DFT results

Crystal, Case, Theory, Remark, Result
(101)-oriented alpha-cristobalite SiO₂ with a silanol number of 4.9 OH/nm2 (all single silanols), "reaction In-O-H* + ZnEt2 → In-O-ZnEt* + C2H6 (next cycle's ligand exchange; following O-H* + InMe3 → O-InMe2* + CH4 and then O-InMe2* + H2O → O-InMe(OH)* + CH4 and then O-InMe(OH)* + H2O → O-In(OH)2* + CH4; the grafted In is bonded to one O and one OH of the surface), 1.63 nm² supercell", HSE06-D3(BJ)//r2SCAN+rVV10, other bonds change too; the starting surface has a lower form, computed thin-slab Eg including surface states after reaction and desorption of any gaseous byproduct 3.92 eV; energy of the slab's highest occupied state with respect to vacuum after reaction and desorption of any gaseous byproduct -6.51 eV; vacuum-aligned lowest empty level of the slab after reaction and purge of any gaseous product -2.59 eV
"hydroxylated α-Al2O3(0001), with 15.3 bridging OH per nm²", "band of the O-H stretch of hydrogen-bonded OH bonded to two Al (2 modes per cell) at the reacting site before the step O-H* + (O)2MoF4* → (O)3MoF3* + HF (earlier: MoF6 binds at O-H and loses F as HF, then the grafted group loses F as HF to another O-H), 1.4 nm² cell", r2SCAN+rVV10, such values missed their lab check in r2SCAN+rVV10; rough for a hydrogen-bonded group, anharmonicity-corrected wavenumber (Morse model) 3441 cm⁻¹